First-principles data

Task: estimate the HSE06 (on a learned potential's structures, which DFT didn't relax again where its forces were small, with any size correction from that potential's own relaxations, and in HSE06's lattice) result for LaBiAl2O6 in R3 (ion: Cu, by: interstitial, directions: 1).
Answer: HSE06 diffusion barrier for interstitial copper along the most favourable path 2.09 eV

Task: estimate the DFT (r2SCAN) result for LiYTe5 in Cmcm.
Answer: D_calc 4.82 g/cm^3, energy relative to the most stable decomposition products 58 meV atom⁻¹, energy of cohesion 3.26 eV/atom and total DOS at the Fermi energy 0.01 per eV per atom

Task: estimate the DFT (r2SCAN) result for Ru2ZrAl in Fm-3m.
Answer: D_calc 8.69 g/cm^3, energy relative to the most stable decomposition products 3 meV atom⁻¹, energy of cohesion 6.21 eV/atom and total DOS at the Fermi energy 0.82 per eV per atom

Task: estimate the RPBE result for Nd2Ni2In(010) in Cmmm (remark: on the Nd side of (010), next to Nd and Ni).
Answer: Ea(N2(g) dissociative adsorption, RPBE) 0.80 eV, ΔE‡(N2* dissociation, RPBE) 1.33 eV, N2 dissociation TS energy (RPBE) 0.80 eV and RPBE dissociative adsorption energy of N2 (adjacent fragments) -1.24 eV

Task: estimate the DFT (r2SCAN) result for Ti3TaC3N in Pm-3m.
Answer: elastic shear modulus 221 GPa and modulus of elasticity in tension 529 GPa

Q: What does DFT (r2SCAN) give for MgHf2 in P-3m1?
A: The D_calc is 9.35 g/cm^3, the energy of cohesion is 4.78 eV/atom and the total DOS at the Fermi energy is 0.654 per eV per atom.

Q: What does the study of a molecule's splitting in DFT (r2SCAN, on a path from the gas that only a learned potential relaxed) give for the (112) surface of PtTiCl6 in I4122 (remark: on (112))?
A: The energy barrier for dissociating gaseous H2 on the surface (r²SCAN) is 0 eV.

Q: What does DFT (r2SCAN) give for NaSr2Ta5O10 in P2_1/m (remark: with spin-orbit coupling)?
A: The energy relative to the most stable decomposition products is 93 meV atom⁻¹.